Nb4C3P [R-3m] | PET-OMat-S (machine-learned potential) | bulk modulus B0: 235 GPa
Hg2AgSb [Amm2] | PET-MAD-S 1.6 (machine-learned potential) (remark: doubtful) | bulk modulus B0: 42 GPa
Sn2W [Fddd, orthorhombic] | SevenNet-0 (machine-learned potential) | bulk modulus B0: 123 GPa
Sc4GeSe3 [Cmmm] | r2SCAN | bulk modulus B0: 83 GPa